Simulation summary

## amorphous InGaZnO4, O atom (neighbours Zn at 1.90 Å (which has 3 O), In at 2.05 Å (5 O), In at 2.23 Å (6 O); 2.97 Å from the defect) at an O vacancy (charge +1; the missing O was bonded to 1 Ga and 3 Zn; nearest metals Zn at 1.8 Å, Zn at 1.9 Å, Zn at 2.6 Å, Ga at 3.0 Å and In at 3.4 Å)
HSE06 on r²SCAN geometries results
remark: a learned potential made the glass; this form is never the stable one in HSE06
s-like net spin within the atom's PAW radius: 0.006 electrons
p-projected spin density integrated over the atomic PAW sphere: 0.077 electrons